clean Ru(0001) surface, (benzene)(1,3-cyclohexadiene)ruthenium adsorbed on a full inhibitor layer of aniline (bound by aniline → C6H6N* + ½ H2; 1.9 per nm²), less one molecule per cell,, surface cell area 1.57 nm² by r2SCAN+rVV10 => shortest distance from the molecule's C to the surface's Ru 2.12 Å, minimum adsorbate–surface Ru–Ru distance 2.26 Å, vertical position of the precursor's Ru atom relative to the topmost non-hydrogen atom of the unperturbed layer, positive above -0.3 Å, Bader net charge of the adsorbate -0.67 e